Simulation summary

The C–vacancy pair (VGe–CGe) in germanium (at the measured lattice, charge -3, spin 1/2, about Cs symmetry, nucleus: Ge with 4 Ge at 2.44 to 2.48 Å, 3.55 Å from the atom with the most spin) was studied in DD-PBE0 on HSE06 geometries (remark: the isotropic part lacks core polarization), where its isotropic component of the germanium-73 hyperfine tensor equals -9.34 MHz and its anisotropic ⁷³Ge hyperfine coupling constant b (A∥ = a + 2b) equals -2.20 MHz. Fe on Ge's site in rutile GeO2 (P42/mnm) (charge -1, spin 5/2, about D2h symmetry, nucleus: Ge with 6 O at 1.84 to 1.93 Å, 2.87 Å from the atom with the most spin, mean of 2 alike) was studied in PBEsol on HSE06 geometries (remark: the isotropic part lacks core polarization), where its isotropic component of the germanium-73 hyperfine tensor equals -1.39 MHz and its anisotropic ⁷³Ge hyperfine coupling constant b (A∥ = a + 2b) equals -0.12 MHz.